Sc2AlB2 (Cmmm) / r²SCAN / formation energy -0.69 eV per atom
ZnIn4P4S (R3m) / r2SCAN+rVV10 / formation energy -0.44 eV per atom
ZnBeGe2N4 (I-4) / r²SCAN / formation energy -0.51 eV per atom
Nb4SiC3 (P63/mmc) / r2SCAN+rVV10 / formation energy -0.64 eV per atom
AuIn5Se4S4 (P-42m) / r2SCAN+rVV10 / formation energy -0.60 eV per atom
TaBe2 (Fd-3m) / r2SCAN-L / formation energy -0.21 eV per atom
manganese orthotellurate (R-3) / r²SCAN / formation energy -1.68 eV per atom
stannite Cu2HgSiTe4 / r²SCAN / formation energy -0.15 eV per atom